DFT results

Au₂N₂C₂SO [Pm], +1% equibiaxial strain in (001) | r2SCAN+D3(BJ) | cell volume per atom: 17.8 Å³ per atom